compound	symmetry	system	functional	remark	phonon frequency at 50% thermal conductivity accumulation [THz]	cutoff phonon mean free path for 50% accumulation of κ$_{lat}$ [nm]
ZnInGaO$_4$	R3m	substitutional Al impurity at the Zn site, ordered model, charge +1, no free-carrier scattering, 1e20 defects/cm³, 300 K, relaxation-time approximation	r2SCAN + T-matrix and Boltzmann transport	this method missed its lab check on dopants that give free carriers; the defect's scattering is probably a little low; the real, disordered material conducts heat much less well	1.6	220
ZB GaAs	-	substitutional Be impurity at the Ga site, charge -1, no free-carrier scattering, 1e20 defects/cm³, 300 K, relaxation-time approximation	r2SCAN + T-matrix and Boltzmann transport	this method missed its lab check on dopants that give free carriers; the defect's scattering is probably a little low	1.6	260
3C-SiC	F-43m	substitutional Zn impurity at the C site, charge +1, 3 unpaired electrons, no free-carrier scattering, 1e20 defects/cm³, 300 K, relaxation-time approximation	HSE06 (partly with r2SCAN force constants) + T-matrix and Boltzmann transport	the same calculation in r2SCAN missed its lab check on dopants that give free carriers; the defect's scattering is probably a little low; leaves out scattering by the defect's spin or reorientation; may not be converged in the phonon mesh; from a small supercell, whose images affect the defect strongly	2.1	2300
zinc-blende GeSi	F-43m	Br on Ge's site, ordered model, charge +1, no free-carrier scattering, 1e20 defects/cm³, 300 K, relaxation-time approximation	PBEsol (partly with r2SCAN force constants) + T-matrix and Boltzmann transport	the same calculation in r2SCAN missed its lab check on dopants that give free carriers; rough, as its electronic state depends on the k-points; the real, disordered material conducts heat much less well	1.1	930
zinc-blende InP	F-43m	interstitial Si, charge +2, no free-carrier scattering, 1e20 defects/cm³, 300 K, relaxation-time approximation	HSE06 (partly with r2SCAN force constants) + T-matrix and Boltzmann transport	the same calculation in r2SCAN missed its lab check on dopants that give free carriers; the defect's scattering is probably a little low	1.2	790
wurtzite GaN	P6$_3$mc	substitutional Pt impurity at the Ga site, neutral, 3 unpaired electrons, 1e20 defects/cm³, 300 K, relaxation-time approximation	HSE06 (partly with r2SCAN force constants) + T-matrix and Boltzmann transport	the same calculation in r2SCAN missed its lab check; leaves out scattering by the defect's spin or reorientation	3.6	140
BN	F-43m	interstitial Mg, charge +2, no free-carrier scattering, 1e20 defects/cm³, 300 K, relaxation-time approximation	PBEsol (partly with r2SCAN force constants) + T-matrix and Boltzmann transport	the same calculation in r2SCAN missed its lab check on dopants that give free carriers; the defect's scattering is probably a little low; from a small supercell, whose images affect the defect strongly	5.1	740
beta-Si3N4	P63/m	Sn on Si's site, charge -2, Sn relaxed off the site, like an interstitial beside a vacancy, no free-carrier scattering, 1e20 defects/cm³, 300 K, relaxation-time approximation	PBEsol (partly with r2SCAN force constants) + T-matrix and Boltzmann transport	the same calculation in r2SCAN missed its lab check on dopants that give free carriers; the defect's scattering is probably a little low; this method makes the pure crystal's conductivity far too high	3.8	76